{"formula": "hydrogenated amorphous silicon carbonitride (SiCN:H) with 39% H (modelled as Si36N22C28H54)", "case": "reaction Si-CH3 + H2 → Si-H + CH4 of one molecule with one Si-CH3 bond, at one 1.88 Å bond picked as typical, with the attacked Si bonded to 4 C, and the leaving C to 3 H and 1 Si at angles of 107°, 113° and 115° to the bond, with the molecule beside it, before it reacts", "xc": "r²SCAN+rVV10", "remark": "the glass is a bond-switching model", "Bader charge of the attacked Si [e]": 2.78, "Bader charge of the leaving C [e]": -0.76, "Bader charge of the molecule's attacking H [e]": -0.01, "Bader charge of the transferred H [e]": 0.01}
{"formula": "amorphous phase of SiO2", "case": "reaction Si-O + CH3OH → Si-OCH3 + H-O of one molecule with one Si-O bond, one 1.62 Å bond taken as typical, in a 142° Si–O–Si linkage with 4 O on the attacked Si and 2 Si on the leaving-group O, on reaching the transition state", "xc": "r²SCAN+rVV10", "remark": "a learned potential made the glass", "Bader charge of the attacked Si [e]": 3.25, "Bader charge of the leaving O [e]": -1.53, "Bader charge of the molecule's O [e]": -1.35, "Bader charge of the transferred H [e]": 0.64}
{"formula": "SiOCN (amorphous, 11 at% H, model formula Si40O40N18C10H14)", "case": "reaction Si-N + HCl → Si-Cl + H-N of one molecule with one Si-N bond, at one 1.72 Å bond picked as typical, with the attacked Si bonded to 2 O and 2 N, and the leaving N to 3 Si at angles of 122° and 127° to the bond, in the product", "xc": "r²SCAN+rVV10", "remark": "the glass is a bond-switching model; the attacked bond doesn't fully break", "Bader charge of the attacked Si [e]": 3.14, "Bader charge of the leaving N [e]": -2.03, "Bader charge of the molecule's Cl [e]": -0.73, "Bader charge of the transferred H [e]": 0.48}
{"formula": "amorphous phase of Si2N2O", "case": "reaction Si-O + HBr → Si-Br + H-O of one molecule with one Si-O bond, precursor complex at one typical site, r(Si–O) = 1.6 Å, first shell of attacked Si: 3 O + 1 N, of leaving O: 2 Si, θ(Si–O–Si) = 145°", "xc": "r²SCAN+rVV10", "remark": "a learned potential made the glass; other bonds change too", "Bader charge of the attacked Si [e]": 3.22, "Bader charge of the leaving O [e]": -1.65, "Bader charge of the molecule's Br [e]": -0.22, "Bader charge of the transferred H [e]": 0.18}
{"formula": "low-k organosilicate glass (SiCOH) with a 2:3 CH3:Si ratio (Si27C18O45H54 supercell)", "case": "reaction Si-O + NH3 → Si-NH2 + H-O of one molecule with one Si-O bond, precursor complex at one typical site, r(Si–O) = 1.63 Å, first shell of attacked Si: 3 O + 1 C, of leaving O: 2 Si, θ(Si–O–Si) = 148°", "xc": "r²SCAN+rVV10", "remark": "the glass is a bond-switching model", "Bader charge of the attacked Si [e]": 3.16, "Bader charge of the leaving O [e]": -1.64, "Bader charge of the molecule's N [e]": -1.20, "Bader charge of the transferred H [e]": 0.41}
{"formula": "hydrogenated amorphous silicon carbide (SiC:H) with 42% H (modelled as Si40C44H60)", "case": "reaction Si-CH3 + H2 → Si-H + CH4 of one molecule with one Si-CH3 bond, at one 1.89 Å bond picked for a low transition state, with the attacked Si bonded to 3 C and 1 Si, and the leaving C to 3 H and 1 Si at angles of 107°, 107° and 119° to the bond, at the transition state", "xc": "r²SCAN+rVV10", "remark": "the glass is a bond-switching model; other bonds change too", "Bader charge of the attacked Si [e]": 1.99, "Bader charge of the leaving C [e]": -0.43, "Bader charge of the molecule's attacking H [e]": -0.50, "Bader charge of the transferred H [e]": 0.09}
{"formula": "amorphous SiN:H network in which H makes up 20% of the atoms (Si44N62H26 cell)", "case": "reaction Si-H + H2O → Si-OH + H2 of one molecule with one Si-H bond, at one 1.48 Å bond picked as typical, with the attacked Si bonded to H at 1.48, N at 1.74, N at 1.75 and N at 1.78 Å, and the leaving H to 1 Si, at the transition state", "xc": "r²SCAN+rVV10", "remark": "the glass is a bond-switching model", "Bader charge of the attacked Si [e]": 3.06, "Bader charge of the leaving H [e]": -0.51, "Bader charge of the molecule's O [e]": -1.32, "Bader charge of the transferred H [e]": 0.43}
{"formula": "organosilicate glass (SiCOH) with one methyl group to each Si (modelled as Si22C22O33H66)", "case": "reaction Si-O + HCl → Si-Cl + H-O of one molecule with one Si-O bond, at one 1.61 Å bond picked as typical, with the attacked Si bonded to 3 O and 1 C, and the leaving O to 2 Si at an angle of 149° to the bond, before the molecule comes", "xc": "r²SCAN+rVV10", "remark": "the glass is a bond-switching model", "Bader charge of the attacked Si [e]": 3.15, "Bader charge of the leaving O [e]": -1.65}
{"formula": "organosilicate glass (SiCOH) with CH2 as a quarter of its bridges (modelled as Si32C16O48H32)", "case": "reaction Si-O + HBr → Si-Br + H-O of one molecule with one Si-O bond, at one 1.6 Å bond picked as typical, with the attacked Si bonded to 4 O, and the leaving O to 2 Si at an angle of 158° to the bond, at the transition state", "xc": "r²SCAN+rVV10", "remark": "the glass is a bond-switching model; the attacked bond doesn't fully break", "Bader charge of the attacked Si [e]": 3.25, "Bader charge of the leaving O [e]": -1.55, "Bader charge of the molecule's Br [e]": -0.77, "Bader charge of the transferred H [e]": 0.68}
{"formula": "low-k organosilicate glass (SiCOH) with a 1:3 CH3:Si ratio (Si30C10O55H30 supercell)", "case": "reaction Si-O + H2O → Si-OH + H-O of one molecule with one Si-O bond, at one 1.63 Å bond picked for a low product, with the attacked Si bonded to 3 O and 1 C, and the leaving O to 2 Si at an angle of 151° to the bond, with the molecule beside it, before it reacts", "xc": "r²SCAN+rVV10", "remark": "the glass is a bond-switching model", "Bader charge of the attacked Si [e]": 3.14, "Bader charge of the leaving O [e]": -1.66, "Bader charge of the molecule's O [e]": -1.28, "Bader charge of the transferred H [e]": 0.63}